Computed values

gas-phase WH3Cl3···AlH3 adduct formed prior to ligand exchange to WH4Cl2 and AlH2Cl, multiplicity: singlet | ωB97M-V//ωB97X-D3(BJ) (remark: not checked against measurements) | enthalpy at 298 K relative to the separated reactants: -113.7 kJ/mol
reactant complex of the gas-phase abstraction Ti(CH3CH(CH3)O)4 + OH → Ti(CH3CH(CH3)O)3(CH3C(CH3)O) + H2O, calculated as a doublet | PBE0-D3(BJ)//ωB97X-D3(BJ) (remark: not checked against measurements) | enthalpy at 298 K relative to the separated reactants: -30.0 kJ/mol
post-reactive complex for MoCl5 + In(CH3)3 → Mo(CH3)Cl4 + In(CH3)2Cl (ligand exchange, gas phase), calculated as a doublet | PBE0-D3(BJ)//ωB97X-D3(BJ) (remark: not checked against measurements) | enthalpy at 298 K relative to the separated reactants: -154.2 kJ/mol
the product complex of the gas-phase ligand exchange Sc(MeCp)3 + AlCl3 → Sc(MeCp)2Cl + Al(MeCp)Cl2, singlet | PW6B95-D3(BJ)//ωB97X-D3(BJ) (remark: not checked against measurements) | enthalpy at 298 K relative to the separated reactants: -187.5 kJ/mol
reactant complex of the gas-phase ligand exchange AlHCl2 + AlH3 → AlH2Cl + AlH2Cl, multiplicity: singlet | ωB97M-V//ωB97X-D3(BJ) (remark: not checked against measurements) | enthalpy at 298 K relative to the separated reactants: -118.7 kJ/mol
product complex (PC) for Hf(CH3O)4 + CH3SH → Hf(CH3O)3(CH3S) + CH3OH (protolysis, gas phase), multiplicity: singlet | PW6B95-D3(BJ)//ωB97X-D3(BJ) (remark: not checked against measurements) | enthalpy at 298 K relative to the separated reactants: -7.8 kJ/mol
product complex of the gas-phase ligand exchange Rh(acac)(cod) + SiH(CH3)3 → RhH(cod) + Si(CH3)3(OC(CH3)(CHC(CH3)(O))), singlet; acac: acetylacetonate, cod: 1,5-cyclooctadiene | PW6B95-D3(BJ)//ωB97X-D3(BJ) (remark: not checked against measurements) | enthalpy at 298 K relative to the separated reactants: 21.5 kJ/mol
product complex of the gas-phase silylation Ni(CH2CHCH2)Cp + SiHCl3 → Ni(SiCl3)Cp + CH3CHCH2, multiplicity: singlet | r2SCAN-D4//ωB97X-D3(BJ) (remark: not checked against measurements) | enthalpy at 298 K relative to the separated reactants: -107.8 kJ/mol
reactant complex of the gas-phase protolysis Cu(iPr-amd) + (CH3)2NNH2 → Cu(CH3N(CH3)NH) + HiPr-amd, singlet; HiPr-amd: N,N'-diisopropylacetamidine, iPr-amd: N,N'-diisopropylacetamidinate | PBE0-D3(BJ)//ωB97X-D3(BJ) (remark: not checked against measurements) | enthalpy at 298 K relative to the separated reactants: -131.2 kJ/mol
pre-reaction complex for the gas-phase abstraction reaction RuCl4 + CH3 → RuCl3 + CH3Cl, calculated as a doublet | r2SCAN-D4//ωB97X-D3(BJ) (remark: not checked against measurements; a ground state's spin is unsure) | enthalpy at 298 K relative to the separated reactants: -113.4 kJ/mol
post-reactive complex for MoCl4 + Al(C2H5)3 → Mo(C2H5)Cl3 + Al(C2H5)2Cl (ligand exchange, gas phase), on the triplet surface | ωB97M-V//ωB97X-D3(BJ) (remark: not checked against measurements) | enthalpy at 298 K relative to the separated reactants: -190.4 kJ/mol
MoO(NH2)3Cl···NH3 precursor complex on the gas-phase protolysis pathway to MoO(NH2)4 + HCl, multiplicity: singlet | PW6B95-D3(BJ)//ωB97X-D3(BJ) (remark: not checked against measurements) | enthalpy at 298 K relative to the separated reactants: -29.9 kJ/mol